First-principles data

Q: What does LDA give for a (100) slab of WCo3 (~8 Å thick ({0001} of the parent hexagonal lattice), outermost Co replaced by Ir)?
A: The N(E) within ~0.2 eV of E_F is 0.991 states/eV per atom, the near-E_F spin polarization is -1.54 % and the maximum local spin moment is 0.537 μB.

Task: estimate the LDA result for the (110) surface of RuPtNi2Al2 (P4mm) (9.9 Å film) (remark: doubtful: it includes the strain energy of another functional's geometry).
Answer: surface energy γ 2.38 J m⁻²

Q: What does CAM-B3LYP give for Zn3Cd3SnGe5As12 (P1, no. 1)?
A: The calculated band gap is 2.85 eV.

Q: What does HSE give for MgZnTe2 (Pm)?
A: The calculated band gap is 2.49 eV.

Task: estimate the GGA-PBEsol result for La substituting for Pu in PuAl2 (Fd-3m) (1 in 16).
Answer: lattice parameter a 7.690 Å, mean distance between the dopant and its 16 nearest neighbours 3.265 Å and volume change per atom 1.182 %

Task: estimate the SCAN result for KNa2YBr3Cl3 (P1, no. 1) (remark: doubtful).
Answer: hole eff. mass (directional harmonic avg.) 5.584 m0

Q: What does PET-OMat-S (machine-learned potential) give for GdP (Fm-3m)?
A: The average volume per atom is 23.6 Å^3/atom.

Q: What does r²SCAN give for Sc6Zn2CS (C2/m, no. 12)?
A: The S-wave velocity of the polycrystalline material is 3.471 km s⁻¹ and the θ_D from the mean sound velocity is 430.1 K.